Li4AgF5 (C2/m, no. 12), -1.5% biaxial strain in the (001) plane; PBEsol (remark: doubtful); hole effective mass (harmonic mean over directions) 2.165 m_0